Sn2Si6GeC7 (space group Imm2)
functional: DFT-PBEsol
remark: doubtful: it includes the strain energy of another functional's geometry
energy of mixing ΔE$_{mix}$ (reference states: SnSi$_3$Ge$_4$ and SnSi$_3$C$_4$, both in space group Amm2): 304.3 meV atom⁻¹